{"formula": "tetragonal Cs2BaCl4", "sg": "I4/mmm, #139", "xc": "PBEsol+D3", "E_form [eV atom⁻¹]": -2.51}
{"formula": "monoclinic Sn3PbS3Se", "sg": "Cm, #8", "xc": "PBEsol", "mean separation ⟨d⟩ between lead and its 6 closest neighbors [Å]": 2.957, "mean separation ⟨d⟩ between tin and its 6 closest neighbors [Å]": 2.904}
{"formula": "HgB2C8N8", "sg": "P-3m1", "case": "-1.5% biaxial strain in the (0001) plane", "xc": "HSE06+D3", "computed minimum direct band gap [eV]": 6.436, "energy difference ΔE with respect to the unstrained lattice [meV per atom]": 1.137, "average in-plane normal stress (+ tensile, − compressive) [GPa]": -0.651}
{"formula": "rhombohedral CsRbK2ZnAs2", "sg": "R3m, #160", "xc": "SCAN+rVV10", "directional harmonic mean hole mass ⟨1/m_h*⟩⁻¹ [m0]": 1.534}
{"formula": "tetragonal Sn2GeSi", "sg": "P-4m2, #115", "case": "external pressure of 4 GPa", "xc": "GFN1-xTB (tight binding)", "cell volume per atom [Å3/atom]": 26.5}
{"formula": "SnGe", "sg": "P3m1", "xc": "HSE12s", "minimum optical phonon frequency ω_min at the Γ point (imaginary modes negative) [1/cm]": 39.76}
{"formula": "orthorhombic La2In3AgS8", "sg": "Imm2, #44", "xc": "PET-OMAD-S (machine-learned potential)", "E_form [eV atom⁻¹]": -0.97}
{"formula": "CaPbZr2O6", "sg": "Imm2", "xc": "SevenNet-l3i5 (machine-learned potential)", "highest Γ-point phonon frequency of the simulation cell [1/cm]": 742.8}